DFT results

removal of one neutral oxygen atom from RhOCl2⁺ in vacuum to leave RhCl2⁺; ωB97M-V//ωB97X-D3(BJ) (remark: not checked against measurements; a ground state's spin is unsure); ΔE_diss(0 K): 2.82 eV
clean CoSi2(111) surface with Si–Co–Si trilayer termination, C atom (bonded to 3 H and N; one of 4 alike) of intact adsorbed Zr(NEtMe)4, adsorbate coverage of 0.91 per nm²; PBEsol ΔSCF on r²SCAN+rVV10 geometries (remark: its lab check passed, but had no case like this); C 1s binding energy (referenced to the Fermi level, calibrated to one measured line): 285.38 eV
glassy InGaZnO4, O atom (bonded to 1 In, 1 Ga and 1 Zn; 3.03 Å from the defect) at an O vacancy (charge 0; the missing O was bonded to 1 In and 3 Zn; nearest metals Zn at 1.6 Å, Zn at 1.8 Å, In at 1.9 Å, Zn at 2.5 Å and Ga at 3.3 Å); r2SCAN (remark: such values missed their lab check; a learned potential made the glass); C_Q(¹⁷O): 4.76 MHz; η (EFG): 0.43
gaseous IrH3, name: iridium trihydride; ωB97M-V//ωB97X-D3(BJ); Ir 5d character of the vertically ionized orbital: 100 %; root-mean-square orbital radius r_rms of the electron removed by vertical ionization: 1.1 Å
wurtzite zinc(II) oxide (P6_3mc, hexagonal), complex formed by oxygen-site nitrogen and the oxygen vacancy, charge +2, spin 1/2, about Cs symmetry, nucleus: O with 4 Zn at 1.89 to 2.00 Å, 3.2 Å from the atom with the most spin, mean of 2 alike; DD-PBE0 on HSE06 geometries; isotropic ¹⁷O hyperfine constant A_iso: -1.10 MHz; electron–nuclear dipolar coupling constant T for ¹⁷O (A∥ = A_iso + 2T): -1.65 MHz; ¹⁷O CQ: -1.12 MHz; atomic spin population (Voronoi partitioning): 0.007 electrons
reaction Ti(CH3)2Cp2* → Ti(CH3)2(Cp)* + (Cp)* on Al-terminated Al3Ti(110); harmonic transition-state theory on optB88-vdW//rev-vdW-DF2 (remark: the same calculation in rev-vdW-DF2 missed its lab check on barriers; it probably has a faster way to split; only an estimate, as no saddle converged); base-10 logarithm of the forward reaction rate constant in s⁻¹ at 200 °C: -4.6; base-10 logarithm of the forward reaction rate constant in s⁻¹ at 300 °C: -1.3; base-10 logarithm of the forward reaction rate constant in s⁻¹ at 400 °C: 1.1; log₁₀(k_−1/s⁻¹), reverse step, per site with θ = 1 for each reacting adsorbate, T = 300 °C: -4.9; log10 of the reactive sticking coefficient at 300 °C: -12.5
gas-phase reaction MnCp(C2Me2)(CO)2 → MnCp(C2Me2)(CO) + CO, C2Me2: 2-butyne; a collision-limit estimate on PBE0-D3(BJ) (remark: not checked against measurements; a ground state's spin is unsure); upper-bound log10 k(p→∞) at 200 °C, with k in s⁻¹: 6.6; upper-bound log10 k(p→∞) at 300 °C, with k in s⁻¹: 8.9; upper-bound log10 k(p→∞) at 400 °C, with k in s⁻¹: 10.4
Σ5 (310)[001] symmetric tilt coincidence-site-lattice boundary in CsCl-type IrAl with S occupying the Ir site, one segregated atom for every 0.85 nm² of boundary; RPBE (remark: not checked against measurements; the solute relaxes over 1 Å off that site); segregation energy at the most stable site, relative to a substitutional site in bulk IrAl (negative = favorable segregation): -1.78 eV